{"formula": "PrOs2", "sg": "P63/mmc", "case": "(0001) surface", "xc": "BEEF-vdW, on RPBE's structures", "adsorption energy of O by BEEF-vdW [eV]": -1.60, "adsorption energy of N by BEEF-vdW [eV]": -1.14, "adsorption energy of N less that of O by BEEF-vdW [eV]": 0.46}
{"formula": "monoclinic Al8Fe3", "sg": "#15", "case": "(10-1) surface", "xc": "BEEF-vdW, on RPBE's structures", "adsorption energy of O by BEEF-vdW [eV]": -1.48, "adsorption energy of N by BEEF-vdW [eV]": -0.59, "adsorption energy of N less that of O by BEEF-vdW [eV]": 0.89}